Task: estimate the r2SCAN result for the (110) face of Y2Ir (No. 225).
Answer: surface energy 1.10 J/m²

Task: estimate the r2SCAN result for the (201) face of Pt3Ag2Au4 (No. 8).
Answer: surface energy 1.26 J/m²

Q: What does r2SCAN+rVV10 give for the (100) surface of IrOsSbTeSeS (P21)?
A: The surface energy is 1.40 J/m².

Q: What does r2SCAN give for the (110) surface of HfAs2O5 (Pbcn)?
A: The surface energy is 0.48 J/m².

Q: What does r2SCAN give for the (110) face of ScZrRu2 (No. 225)?
A: The surface energy is 2.31 J/m².

Q: What does r2SCAN+rVV10 give for the (100) face of SnNbS2 (No. 14)?
A: The surface energy is 0.24 J/m².

Task: estimate the PBEsol result for the (11-20) face of Co3Ir2Zn2Ga4 (No. 164) (no spin).
Answer: surface energy 1.62 J/m²

Q: What does r2SCAN give for the (10-11) face of NdHoB2N4 (No. 155)?
A: The surface energy is 1.51 J/m².

Q: What does r2SCAN give for the (100) face of KRh8Ga6Bi2 (No. 123)?
A: The surface energy is 1.25 J/m².

Task: estimate the r2SCAN+rVV10 result for the (01-11) surface of La2Th (P-3m1).
Answer: surface energy 0.99 J/m²

Task: estimate the r2SCAN+rVV10 result for the (02-21) surface of LiAlZr6I12 (R-3).
Answer: surface energy 0.33 J/m²

Q: What does r2SCAN give for the (001) surface of Re8Al9Ge7 (P4mm)?
A: The surface energy is 1.60 J/m².

Q: What does r2SCAN+rVV10 give for the (0001) face of KBC7 (No. 187) (remark: may be polar)?
A: The surface energy is 0.61 J/m².

Q: What does r2SCAN give for the (20-1) face of Na12Nb4O15(O2) (No. 8)?
A: The surface energy is 0.71 J/m².

Task: estimate the r2SCAN result for the (112) face of Sr2ZnO3 (No. 71).
Answer: surface energy 1.00 J/m²

Task: estimate the r2SCAN result for the (100) face of Bi4Cu4S9 (No. 62).
Answer: surface energy 0.24 J/m²